Computed values

When TlLiHPO3 (P3, No. 143) is calculated with r2SCAN+rVV10, the magnetic moment is 0.00 μB per atom.